First-principles data

| compound | symmetry | functional | remark | E_onset (direct absorption, α = 1/μm) [eV] | theoretical blueshift of the absorption onset from the bandgap [eV] | E_onset (direct absorption, α = 10/μm) [eV] | absorption coefficient at 589 nm from direct transitions [per μm] | photovoltaic efficiency limit of a 0.5 μm film from direct optical transitions [%] |
|---|---|---|---|---|---|---|---|---|
| KGdCu2F8 | I422 | r²SCAN shifted to the HSE06 gap | - | 5.62 | 0.06 | 5.75 | 0.00 | 0.0 |
| K2Nd(NO3)5·2H2O | Fdd2 | r²SCAN shifted to the HSE06 gap | 4f levels left out | 5.64 | 0.04 | 6.51 | 0.00 | 0.0 |
| barium carbide | C2/c | r²SCAN shifted to the HSE06 gap | - | 3.96 | 0.70 | 4.75 | 0.00 | 0.2 |
| CaHCl3 | P2_1/c | r²SCAN+rVV10 shifted to the HSE06 gap | - | 7.25 | 0.06 | 7.42 | 0.00 | 0.0 |
| Ca2BiSbO6 | R-3 | r²SCAN shifted to the HSE06 gap | - | 4.23 | 0.47 | 4.27 | 0.00 | 0.0 |
| HgGeF5 | P-1 | r²SCAN+rVV10 shifted to the HSE06 gap | - | 4.22 | 0.53 | 4.23 | 0.00 | 0.0 |
| C8H9NO3 | P-1 | r²SCAN+rVV10 shifted to the HSE06 gap | - | 3.52 | 0.04 | 3.60 | 0.00 | 1.2 |
| La2(HPO3)3·H2O | C2/c | r²SCAN shifted to the HSE06 gap | - | 7.26 | 0.02 | 7.70 | 0.00 | 0.0 |
| CsZn2SbBr8 | R-3 | r²SCAN+rVV10 shifted to the HSE06 gap | - | 3.69 | 0.19 | 3.81 | 0.00 | 0.6 |
| Cs3W2Cl9 | P6_3/mmc | r²SCAN+U+rVV10 shifted to the HSE06 gap | - | 3.26 | 0.08 | 3.47 | 0.00 | 2.4 |
| CaMnSiO4 | Cmcm | r²SCAN+U shifted to the HSE06 gap | - | 5.15 | 0.74 | 6.05 | 0.00 | 0.0 |
| C28H28CdCl2N8 | P-1 | r²SCAN+rVV10 shifted to the HSE06 gap | - | 4.96 | 0.07 | 5.38 | 0.00 | 0.0 |
| TlAcI4 | C2/m | r²SCAN+rVV10 shifted to the HSE06 gap | - | 4.05 | 0.98 | 4.35 | 0.00 | 1.0 |
| LaNb3O9 | C2/m | r²SCAN shifted to the HSE06 gap | - | 3.81 | 0.57 | 4.37 | 0.00 | 0.5 |
| KNa2PbF8 | P2/m | r²SCAN shifted to the HSE06 gap | - | 4.45 | 0.02 | 4.87 | 0.00 | 0.0 |
| Li2SrGeO4 | P3121 | r²SCAN shifted to the HSE06 gap | - | 5.81 | 0.03 | 6.37 | 0.00 | 0.0 |